Simulation summary

We ran DFT (r2SCAN) on Al1 O6 Pb2 Ta1 (space group No. 123) and found that its energy of formation is -2.46 eV/atom.